Calculated properties

At the r²SCAN level, thallium molybdate (C2, No. 5) shows a highest phonon frequency of 905 cm-1, a highest longitudinal phonon frequency at gamma of 903 cm-1, a mean phonon frequency of 270 cm-1, a Debye temperature of the mean phonon frequency of 518 K, a widest phonon gap of 428 cm-1 and a zero point energy of 50.2 meV/atom. According to r²SCAN, Sc$_{2}$Zr$_{5}$O$_{13}$ (R3, No. 146) has a highest phonon frequency of 760 cm-1, a highest longitudinal phonon frequency at gamma of 755 cm-1, a mean phonon frequency of 367 cm-1, a Debye temperature of the mean phonon frequency of 705 K, a widest phonon gap of 15 cm-1 and a zero point energy of 68.3 meV/atom. At the r²SCAN level, tetragonal ZrOS (P4/nmm) shows a highest phonon frequency of 647 cm-1, a highest longitudinal phonon frequency at gamma of 642 cm-1, a mean phonon frequency of 315 cm-1, a Debye temperature of the mean phonon frequency of 604 K, a widest phonon gap of 0 cm-1 and a zero point energy of 58.5 meV/atom. According to r²SCAN, AlCrRhO$_{6}$ (P4$_{2}$nm, No. 102) (remark: may be too low, without LO-TO splitting) has a highest phonon frequency of 753 cm-1.